At the r2SCAN+rVV10 level, a free-standing (111) film of 8 cation layers cut from monoclinic (P21/c) Hf0.5Zr0.5O2 (Hf and Zr in alternate planes, in-plane lattice relaxed, with areas as cut, bare) (remark: not checked against measurements; the k-mesh can miss a band edge) shows an IP (surface with the higher vacuum level) of 7.20 eV, an ionization energy of the surface with the lower vacuum level of 7.17 eV, an electron affinity of the surface with the higher vacuum level of 3.02 eV, an electron affinity (E_vac − EC), lower-E_vac surface of 2.99 eV and a calculated VBM–CBM gap (counting any surface states) of 4.18 eV.
According to HSE06 on r2SCAN+rVV10 geometries, a substrate-free ZrO2 film 6 cation layers thick, cut parallel to the (001) plane of the non-polar Pbcn crystal (H2O adsorbed on both surfaces at 2 per 28 Å² each, indexed to lattice parameters 5.0, 5.6 and 5.2 Å) (remark: this method missed its lab check; the Pbcn crystal isn't quite a minimum; it may have no barrier to the lower form; sensitive to the arrangement of H; only metastable; the k-mesh can miss a band edge) has an average bulk-referenced IP of the two surfaces of 7.65 eV.
According to r2SCAN+rVV10, a free-standing (100) film of 8 cation layers cut from tetragonal (P42/nmc) HfO2 (indexed on a 3.6 × 3.6 × 5.2 Å cell, with 3 H2O taken up on each face per 37 Å² cell) (remark: not checked against measurements; it may have no barrier to the lower form; some molecules are loosely bound and turn easily; sensitive to the arrangement of H; only metastable; the k-mesh can miss a band edge) has a VBM depth below the mean vacuum level of the two faces of 6.50 eV, a χ (mean of both faces) of 1.58 eV and a calculated VBM–CBM gap (counting any surface states) of 4.92 eV.